ordered MoS₀.₅Se₁.₅ in Pmn2₁, -0.8% biaxial strain in the (001) plane | rev-vdW-DF2 (remark: doubtful) | electron effective mass m*: 0.54 m₀
Ti2NbVO8 in C2/m | SCAN | highest spin magnetic moment among all atomic sites: 1.711 Bohr magnetons
YNi₂B₂C in I4/mmm, at 9 GPa | GGA-PBE | ρλ figure of merit for c-axis transport: 12.84 10⁻¹⁶ Ω m²
RbMn₃NbO₉ in Pmn2₁ | PBE+U | formation energy from the elements: -2.10 eV/atom
MoO₃, atomically thin sheet | GGA-PBEsol | ionization potential: 8.49 eV
ordered W₀.₇₅Mo₀.₂₅Se₂ in P6̄m2 | GFN1-xTB (tight binding) (remark: doubtful) | electron effective mass m*: 0.92 m₀
Ta₂NbCN₂ in Imm2 | vdW-DF-C09 (remark: doubtful: it includes the strain energy of another functional's geometry) | formation energy from the elements: -1.20 eV/atom
BaZrTe₃ in P6₃/mmc | SevenNet-0 (machine-learned potential) | cell volume per atom: 34.4 Å³/atom
YSc2GaN4 in I4/mmm | SevenNet-l3i5 (machine-learned potential) | bulk modulus B: 189 GPa
YSn₃ in Fm3̄m, on the lattice of YCd3 | GGA-PBEsol | average nearest-neighbor distance ⟨dNN⟩: 3.052 Å | average of the 8 shortest interatomic distances from the Sn site: 3.052 Å
SnPtS₄ in P3m1 | PBE+D3(BJ) | static εr: 15.0
MgGeO₂ in Amm2 | DFT-LDA | calculated band gap: 0.99 eV
ordered WSe₀.₅Te₁.₅ in P6̄m2, P3m1 order with 0% unlike pairs | rev-vdW-DF2 | calculated band gap: 0.38 eV
Cs₆OBr₄ in R3̄c, -2.25% biaxial strain in the (10-10) plane, other dimensions held | PET-OMAD-S (machine-learned potential) | strain energy per atom: 4.121 meV per atom | average in-plane stress (tensile positive): -0.745 GPa
ordered MoS₀.₂₅Se₁.₇₅ in Pm, +0.75% biaxial strain in the (001) plane | GFN1-xTB (tight binding) (remark: doubtful: it relaxed to a cell whose proportions differ from the given one's by over 8%) | hole effective mass (harmonic mean over directions): 1.234 m₀ | strain energy per atom: 1.129 meV per atom | average in-plane stress (tensile positive): 1.164 GPa
La2TiVO6 in P4/mmm | GGA-PBEsol | magnetization M: 0.14 Bohr magnetons per atom